Computed values

crystal; space group; method; E_f [eV per atom]
SrMn₃InAl₇Te₁₆; #1; hybrid DFT (HSE06); -0.67
Nb₂Mo₄GaSb; #47; DFT (r2SCAN); -0.17
Ag₅MgBeAl₅Te₁₂; #5; HSEsol; -0.50
Ca₃MgTeSe₃; #123; r²SCAN+rVV10; -1.98